First-principles data

Within HSE06+SOC, free holes in zircon-type ThGeO4 is found to have a thermoelectric power at 900 K and a carrier density of 1e+18 cm⁻³ of 814 μV/K, a thermoelectric power at 900 K and a carrier density of 1e+19 cm⁻³ of 615 μV/K, a thermoelectric power at 900 K and a carrier density of 1e+20 cm⁻³ of 417 μV/K and a thermoelectric power at 900 K and a carrier density of 1e+21 cm⁻³ of 217 μV/K.

Within r2SCAN+SOC, free holes in PtGeO4 [No. 12] is found to have a thermoelectric power at 900 K and a carrier density of 1e+18 cm⁻³ of 847 μV/K, a thermoelectric power at 900 K and a carrier density of 1e+19 cm⁻³ of 649 μV/K, a thermoelectric power at 900 K and a carrier density of 1e+20 cm⁻³ of 451 μV/K and a thermoelectric power at 900 K and a carrier density of 1e+21 cm⁻³ of 254 μV/K.